DFT results

HSE predicts that the hydrogen–zinc complex (Hᵢ–Zn_Si) in Si (in its lowest form at each charge) has a change in defect formation energy at -1.5% volumetric strain under hydrostatic deformation, charge state -1, Fermi level at the VBM of 88 meV, a change in defect formation energy at +1.5% volumetric strain under hydrostatic deformation, charge state -1, Fermi level at the VBM of -93 meV, a ΔE_f at -2% biaxial strain in the (001) plane, lowest-energy defect orientation, q = -1, E_F = E_VBM of 14 meV, a change in defect formation energy at -1% strain under uniaxial stress along [110] for charge state -1, most favorable orientation, Fermi level at the VBM of -56 meV and a change in defect formation energy at +1% strain under uniaxial stress along [110] for charge state -1, most favorable orientation, Fermi level at the VBM of -90 meV.
HSE gives the phosphorus–manganese complex (P_N–Mn_Ga) in GaN (in its lowest form at each charge) (remark: not checked against measurements) a hydrostatic strain-induced shift in formation energy for charge state q = 0 at ΔV/V = -1.5% of 270 meV, a hydrostatic strain-induced shift in formation energy for charge state q = 0 at ΔV/V = +1.5% of -264 meV, a formation enthalpy change of the defect in charge state 0 with -2% equibiaxial strain in the (001) plane of 773 meV, a formation enthalpy change of the defect in charge state 0 with +2% equibiaxial strain in the (001) plane of -753 meV, a change in defect formation energy at -1% strain under uniaxial stress along [100] for charge state 0, most favorable orientation of 127 meV and a change in defect formation energy at +1% strain under uniaxial stress along [100] for charge state 0, most favorable orientation of -132 meV.
HSE predicts that the nitrogen–magnesium complex (N_O–Mg_Si) in α-quartz SiO₂ (in its lowest form at each charge) (remark: the supercell may bias an open shell's anisotropy; depends on the cell's size; not checked against measurements) has a change in defect formation energy at -1.5% volumetric strain under hydrostatic deformation, charge state +1, Fermi level at the VBM of -50 meV, a change in defect formation energy at +1.5% volumetric strain under hydrostatic deformation, charge state +1, Fermi level at the VBM of 61 meV, a strain-induced shift in formation energy under -2% in-plane biaxial strain on (001), q = +1, E_F = E_VBM of 10 meV, a strain-induced shift in formation energy under +2% in-plane biaxial strain on (001), q = +1, E_F = E_VBM of 52 meV, a change in defect formation energy at -1% strain under uniaxial stress along [100] for charge state +1, most favorable orientation, Fermi level at the VBM of -7 meV and a change in defect formation energy at +1% strain under uniaxial stress along [100] for charge state +1, most favorable orientation, Fermi level at the VBM of 4 meV.
HSE predicts that the yttrium–tantalum complex (Y_Zr–Ta_Zr) in monoclinic ZrO₂ (in its lowest form at each charge) (remark: the supercell may bias an open shell's anisotropy; not checked against measurements) has a change in defect formation energy at -1.5% volumetric strain under hydrostatic deformation, charge state -1, Fermi level at the VBM of 80 meV, a change in defect formation energy at +1.5% volumetric strain under hydrostatic deformation, charge state -1, Fermi level at the VBM of -65 meV, a strain-induced shift in formation energy under -2% in-plane biaxial strain on (001), q = -1, E_F = E_VBM of 222 meV, a strain-induced shift in formation energy under +2% in-plane biaxial strain on (001), q = -1, E_F = E_VBM of -186 meV, a ΔE_f (q = -1, E_F = E_VBM) at -1% strain under uniaxial stress along [100] of 60 meV and a ΔE_f (q = -1, E_F = E_VBM) at +1% strain under uniaxial stress along [100] of -61 meV.
HSE predicts that the yttrium–carbon complex (Y_Al–C_Al) in corundum (Al₂O₃) (in its lowest form at each charge) (remark: the supercell may bias an open shell's anisotropy; not checked against measurements) has a hydrostatic strain-induced shift in formation energy for charge state q = 0 at ΔV/V = -1.5% of 329 meV, a hydrostatic strain-induced shift in formation energy for charge state q = 0 at ΔV/V = +1.5% of -333 meV, a formation enthalpy change of the defect in charge state 0 with -2% equibiaxial strain in the (001) plane of 388 meV, a change in defect formation energy at -1% strain under uniaxial stress along [100] for charge state 0, most favorable orientation of 26 meV and a change in defect formation energy at +1% strain under uniaxial stress along [100] for charge state 0, most favorable orientation of -118 meV.
HSE gives the yttrium–boron complex (Y_Al–B_Al) in AlN (in its lowest form at each charge) (remark: not checked against measurements) a change in defect formation energy at -1.5% volumetric strain under hydrostatic deformation, charge state +1, Fermi level at the VBM of 164 meV, a change in defect formation energy at +1.5% volumetric strain under hydrostatic deformation, charge state +1, Fermi level at the VBM of -162 meV, a strain-induced shift in formation energy under -2% in-plane biaxial strain on (001), q = +1, E_F = E_VBM of 248 meV, a strain-induced shift in formation energy under +2% in-plane biaxial strain on (001), q = +1, E_F = E_VBM of -318 meV, a change in defect formation energy at -1% strain under uniaxial stress along [100] for charge state +1, most favorable orientation, Fermi level at the VBM of -42 meV and a change in defect formation energy at +1% strain under uniaxial stress along [100] for charge state +1, most favorable orientation, Fermi level at the VBM of -97 meV.
HSE predicts that the carbon–carbon complex (C_Si–C_N) in β-Si₃N₄ (in its lowest form at each charge) (remark: not checked against measurements) has a change in defect formation energy at -1.5% volumetric strain under hydrostatic deformation, charge state -3, Fermi level at the VBM of 114 meV, a change in defect formation energy at +1.5% volumetric strain under hydrostatic deformation, charge state -3, Fermi level at the VBM of -138 meV, a strain-induced shift in formation energy under -2% in-plane biaxial strain on (001), q = -3, E_F = E_VBM of 63 meV, a change in defect formation energy at -1% strain under uniaxial stress along [100] for charge state -3, most favorable orientation, Fermi level at the VBM of -72 meV and a change in defect formation energy at +1% strain under uniaxial stress along [100] for charge state -3, most favorable orientation, Fermi level at the VBM of -119 meV.
HSE gives the magnesium–beryllium complex (Mg_C–Be_C) in diamond (C) (in its lowest form at each charge) a hydrostatic strain-induced shift in formation energy for charge state q = 0 at ΔV/V = -1.5% of 459 meV, a hydrostatic strain-induced shift in formation energy for charge state q = 0 at ΔV/V = +1.5% of -456 meV, an E_f(ε) − E_f(0) for charge state q = 0, biaxial strain ε = -2% in the (001) plane, most favorable orientation of 1031 meV, an E_f(ε) − E_f(0) for charge state q = 0, biaxial strain ε = +2% in the (001) plane, most favorable orientation of -1114 meV, a change in defect formation energy at -1% strain under uniaxial stress along [110] for charge state 0, most favorable orientation of 223 meV and a change in defect formation energy at +1% strain under uniaxial stress along [110] for charge state 0, most favorable orientation of -311 meV.
HSE predicts that the nitrogen–chlorine complex (N_C–Cl_C) in 4H-SiC (P6₃mc) (in its lowest form at each charge) (remark: not checked against measurements) has a hydrostatic strain-induced shift in formation energy for charge state q = 0 at ΔV/V = -1.5% of 291 meV, a hydrostatic strain-induced shift in formation energy for charge state q = 0 at ΔV/V = +1.5% of -289 meV, a formation enthalpy change of the defect in charge state 0 with -2% equibiaxial strain in the (001) plane of 692 meV, a formation enthalpy change of the defect in charge state 0 with +2% equibiaxial strain in the (001) plane of -804 meV, a change in defect formation energy at -1% strain under uniaxial stress along [100] for charge state 0, most favorable orientation of 75 meV and a change in defect formation energy at +1% strain under uniaxial stress along [100] for charge state 0, most favorable orientation of -269 meV.
HSE gives a niobium-for-hafnium substitution in monoclinic HfO₂ (in its lowest form at each charge) (remark: the supercell may bias an open shell's anisotropy; not checked against measurements) a change in defect formation energy at -1.5% volumetric strain under hydrostatic deformation, charge state -1, Fermi level at the VBM of 49 meV, a change in defect formation energy at +1.5% volumetric strain under hydrostatic deformation, charge state -1, Fermi level at the VBM of -28 meV, a strain-induced shift in formation energy under -2% in-plane biaxial strain on (001), q = -1, E_F = E_VBM of 125 meV, a strain-induced shift in formation energy under +2% in-plane biaxial strain on (001), q = -1, E_F = E_VBM of -112 meV, a ΔE_f (q = -1, E_F = E_VBM) at -1% strain under uniaxial stress along [100] of 56 meV and a ΔE_f (q = -1, E_F = E_VBM) at +1% strain under uniaxial stress along [100] of -54 meV.
HSE gives a hafnium-for-gallium substitution in GaAs (in its lowest form at each charge) a hydrostatic strain-induced shift in formation energy for charge state q = 0 at ΔV/V = -1.5% of 86 meV, an E_f(ε) − E_f(0) for charge state q = 0, biaxial strain ε = -2% in the (001) plane, most favorable orientation of 55 meV and a change in defect formation energy at -1% strain under uniaxial stress along [110] for charge state 0, most favorable orientation of 14 meV.
HSE gives Sc on Hf's site next to Y on Hf's site in HfZrO4 (Pc) (an ordered alloy, in its lowest form at each charge) (remark: the pair may not be bound; not checked against measurements) a change in defect formation energy at -1.5% volumetric strain under hydrostatic deformation, charge state -2, Fermi level at the VBM of 174 meV, a change in defect formation energy at +1.5% volumetric strain under hydrostatic deformation, charge state -2, Fermi level at the VBM of -163 meV, a strain-induced shift in formation energy under -2% in-plane biaxial strain on (001), q = -2, E_F = E_VBM of 247 meV, a strain-induced shift in formation energy under +2% in-plane biaxial strain on (001), q = -2, E_F = E_VBM of -236 meV, a ΔE_f (q = -2, E_F = E_VBM) at -1% strain under uniaxial stress along [100] of -12 meV and a ΔE_f (q = -2, E_F = E_VBM) at +1% strain under uniaxial stress along [100] of 10 meV.
HSE gives the aluminum–aluminum complex (Al_Ge–Al_Ge) in rutile GeO₂ (P4₂/mnm) (in its lowest form at each charge) (remark: the supercell may bias an open shell's anisotropy; not checked against measurements) a change in defect formation energy at -1.5% volumetric strain under hydrostatic deformation, charge state -1, Fermi level at the VBM of -2 meV, a change in defect formation energy at +1.5% volumetric strain under hydrostatic deformation, charge state -1, Fermi level at the VBM of -2 meV, a strain-induced shift in formation energy under -2% in-plane biaxial strain on (001), q = -1, E_F = E_VBM of 17 meV, a strain-induced shift in formation energy under +2% in-plane biaxial strain on (001), q = -1, E_F = E_VBM of -2 meV, a ΔE_f (q = -1, E_F = E_VBM) at -1% strain under uniaxial stress along [100] of 8 meV and a ΔE_f (q = -1, E_F = E_VBM) at +1% strain under uniaxial stress along [100] of 5 meV.